DFT results

Calculations on TaScBa2S6 (P21/c) with r²SCAN yield an energy spacing of the two uppermost valence bands of 0.00 eV.
Calculations on VAg2RbS4 (Ama2) with r²SCAN+rVV10 yield an energy spacing of the two uppermost valence bands of 0.00 eV.
Calculations on cubic perovskite lanthanum gallate with r²SCAN yield an energy spacing of the two uppermost valence bands of 0.00 eV.
Calculations on squaric acid (C4H2O4) with r²SCAN+rVV10 yield an energy spacing of the two uppermost valence bands of 0.00 eV.
Calculations on C15H12N2O4S (P-1) with r²SCAN+rVV10 yield an energy spacing of the two uppermost valence bands of 0.11 eV.
With r²SCAN, we obtain for TiLa2CaO6 (P21/c) an energy spacing of the two uppermost valence bands of 0.00 eV.
Calculations on SiTe2 (P21/c) with r²SCAN+rVV10 yield an energy spacing of the two uppermost valence bands of 0.12 eV.
With r²SCAN, we obtain for KSmF4 (Pnma) an energy spacing of the two uppermost valence bands of 0.00 eV.
Calculations on BiTm2Na3S6 (C2/m) with r²SCAN yield an energy spacing of the two uppermost valence bands of 0.29 eV.
With r²SCAN, we obtain for langbeinite-type Be3Cd2Rb2F12 an energy spacing of the two uppermost valence bands of 0.00 eV.
With r²SCAN, we obtain for CuBa2NaH6 (Fm-3m) an energy spacing of the two uppermost valence bands of 1.41 eV.
Calculations on C19H14Cl2N2O (P-1) with r²SCAN+rVV10 yield an energy spacing of the two uppermost valence bands of 0.01 eV.
Calculations on Cd2PbO4 (Pbam) with r²SCAN yield an energy spacing of the two uppermost valence bands of 0.00 eV.
With r²SCAN, we obtain for PaGeO4F (C2/m) an energy spacing of the two uppermost valence bands of 0.01 eV.
With r²SCAN+rVV10, we obtain for BiTb3Rb4S8 (R-3m) an energy spacing of the two uppermost valence bands of 0.38 eV.
Calculations on C6H7NO6S2 (P-1) with r²SCAN+rVV10 yield an energy spacing of the two uppermost valence bands of 0.00 eV.
With r²SCAN, we obtain for AlMgF5 (C2/c) an energy spacing of the two uppermost valence bands of 0.08 eV.
With r²SCAN, we obtain for Ga3Os (P42/mnm) an energy spacing of the two uppermost valence bands of 0.00 eV.
Calculations on Sr2RhTaO6 (Fm-3m) with r²SCAN yield an energy spacing of the two uppermost valence bands of 0.00 eV.
With r²SCAN+rVV10, we obtain for Sr2CaPbS4 (P2/m) an energy spacing of the two uppermost valence bands of 0.78 eV.
Calculations on PdZnMgO4 (Imma) with r²SCAN yield an energy spacing of the two uppermost valence bands of 0.29 eV.
With r²SCAN, we obtain for NaSmTiO4 (P4/nmm) an energy spacing of the two uppermost valence bands of 0.00 eV.
Calculations on SnZrO4 (I41/a) with r²SCAN yield an energy spacing of the two uppermost valence bands of 0.00 eV.
Calculations on C13H11NO3S (P-1) with r²SCAN+rVV10 yield an energy spacing of the two uppermost valence bands of 0.01 eV.